Computed values

Q: What does r²SCAN give for LaFeP2 (space group P4/nmm)?
A: The plasma frequency is 3.04 eV, the rms Fermi velocity is 3.59 ×10⁵ m/s, the resistivity times mean free path is 25.1 ×10⁻¹⁶ Ω m², the lowest plasma frequency is 1.37 eV, the highest plasma frequency is 3.59 eV and the resistivity times mean free path along best axis is 19.3 ×10⁻¹⁶ Ω m².

Task: estimate the r²SCAN result for the manganese antimonide MnSb (space group Pmma, no. 51).
Answer: plasma frequency 2.54 eV, rms Fermi velocity 3.42 ×10⁵ m/s, resistivity times mean free path 29.4 ×10⁻¹⁶ Ω m², lowest plasma frequency 1.49 eV, highest plasma frequency 3.65 eV and resistivity times mean free path along best axis 16.0 ×10⁻¹⁶ Ω m²

Q: What does r²SCAN give for Nb<sub>5</sub>Rh intermetallic (space group Cmmm, no. 65)?
A: The plasma frequency is 5.34 eV, the rms Fermi velocity is 5.44 ×10⁵ m/s, the resistivity times mean free path is 10.2 ×10⁻¹⁶ Ω m², the lowest plasma frequency is 4.42 eV, the highest plasma frequency is 5.98 eV and the resistivity times mean free path along best axis is 8.23 ×10⁻¹⁶ Ω m².

Task: estimate the r²SCAN result for Pd<sub>3</sub>Zn intermetallic (space group Pm-3m, no. 221).
Answer: plasma frequency 6.02 eV, rms Fermi velocity 4.47 ×10⁵ m/s and resistivity times mean free path 7.35 ×10⁻¹⁶ Ω m²

Q: What does r²SCAN give for Sc2Hf2Zr3 (space group C2/m)?
A: The plasma frequency is 3.08 eV, the rms Fermi velocity is 3.12 ×10⁵ m/s, the resistivity times mean free path is 16.9 ×10⁻¹⁶ Ω m², the lowest plasma frequency is 2.43 eV, the highest plasma frequency is 3.64 eV and the resistivity times mean free path along best axis is 12.2 ×10⁻¹⁶ Ω m².

Q: What does r²SCAN give for Ag6Au5Sn (space group Immm)?
A: The plasma frequency is 6.80 eV, the rms Fermi velocity is 10.9 ×10⁵ m/s, the resistivity times mean free path is 12.0 ×10⁻¹⁶ Ω m², the lowest plasma frequency is 5.96 eV, the highest plasma frequency is 7.48 eV and the resistivity times mean free path along best axis is 10.1 ×10⁻¹⁶ Ω m².

Q: What does r²SCAN give for the hafnium cobalt phosphide Hf<sub>3</sub>Co<sub>6</sub>P<sub>5</sub> (space group Pmmn, no. 59)?
A: The plasma frequency is 2.11 eV, the rms Fermi velocity is 2.11 ×10⁵ m/s, the resistivity times mean free path is 26.2 ×10⁻¹⁶ Ω m², the lowest plasma frequency is 1.57 eV, the highest plasma frequency is 2.48 eV and the resistivity times mean free path along best axis is 20.6 ×10⁻¹⁶ Ω m².

Q: What does r²SCAN give for ZrAuAl<sub>2</sub> intermetallic (space group Cmcm, no. 63)?
A: The plasma frequency is 3.75 eV, the rms Fermi velocity is 4.04 ×10⁵ m/s, the resistivity times mean free path is 15.9 ×10⁻¹⁶ Ω m², the lowest plasma frequency is 3.46 eV, the highest plasma frequency is 4.06 eV and the resistivity times mean free path along best axis is 13.2 ×10⁻¹⁶ Ω m².

Q: What does r²SCAN give for ZnSi<sub>2</sub>P<sub>3</sub> (space group Imm2, no. 44)?
A: The plasma frequency is 4.30 eV, the rms Fermi velocity is 8.55 ×10⁵ m/s, the resistivity times mean free path is 25.5 ×10⁻¹⁶ Ω m², the lowest plasma frequency is 1.14 eV, the highest plasma frequency is 7.22 eV and the resistivity times mean free path along best axis is 9.32 ×10⁻¹⁶ Ω m².

Q: What does r²SCAN give for MoMnPt<sub>2</sub> intermetallic (space group P4/mmm, no. 123)?
A: The plasma frequency is 3.06 eV, the rms Fermi velocity is 3.73 ×10⁵ m/s, the resistivity times mean free path is 22.0 ×10⁻¹⁶ Ω m², the lowest plasma frequency is 2.02 eV, the highest plasma frequency is 3.47 eV and the resistivity times mean free path along best axis is 17.3 ×10⁻¹⁶ Ω m².

Task: estimate the r2SCAN+rVV10 result for Y4GePTe2 (space group P2/m).
Answer: plasma frequency 3.41 eV, rms Fermi velocity 6.55 ×10⁵ m/s, resistivity times mean free path 28.4 ×10⁻¹⁶ Ω m², lowest plasma frequency 2.92 eV, highest plasma frequency 3.70 eV and resistivity times mean free path along best axis 25.0 ×10⁻¹⁶ Ω m²

Task: estimate the r²SCAN result for Rh<sub>2</sub>HfAl intermetallic (space group I4/mmm, no. 139).
Answer: plasma frequency 4.82 eV, rms Fermi velocity 7.08 ×10⁵ m/s, resistivity times mean free path 15.3 ×10⁻¹⁶ Ω m², lowest plasma frequency 2.05 eV, highest plasma frequency 7.83 eV and resistivity times mean free path along best axis 5.99 ×10⁻¹⁶ Ω m²

Task: estimate the r²SCAN result for Ti4Al3 (space group P6/mmm).
Answer: plasma frequency 3.54 eV, rms Fermi velocity 3.98 ×10⁵ m/s, resistivity times mean free path 16.6 ×10⁻¹⁶ Ω m², lowest plasma frequency 3.01 eV, highest plasma frequency 4.42 eV and resistivity times mean free path along best axis 11.6 ×10⁻¹⁶ Ω m²

Task: estimate the r²SCAN result for CoRuRh6 (space group P4/mmm).
Answer: plasma frequency 5.32 eV, rms Fermi velocity 3.97 ×10⁵ m/s, resistivity times mean free path 7.52 ×10⁻¹⁶ Ω m², lowest plasma frequency 5.26 eV, highest plasma frequency 5.35 eV and resistivity times mean free path along best axis 7.44 ×10⁻¹⁶ Ω m²

Task: estimate the r²SCAN result for KYCu2P2 (space group P-3m1).
Answer: plasma frequency 1.88 eV, rms Fermi velocity 3.83 ×10⁵ m/s, resistivity times mean free path 63.7 ×10⁻¹⁶ Ω m², lowest plasma frequency 0.18 eV, highest plasma frequency 2.30 eV and resistivity times mean free path along best axis 42.8 ×10⁻¹⁶ Ω m²

Task: estimate the r²SCAN result for IrPt3Si4 (space group Pm).
Answer: plasma frequency 3.91 eV, rms Fermi velocity 6.30 ×10⁵ m/s, resistivity times mean free path 21.9 ×10⁻¹⁶ Ω m², lowest plasma frequency 3.20 eV, highest plasma frequency 4.70 eV and resistivity times mean free path along best axis 16.6 ×10⁻¹⁶ Ω m²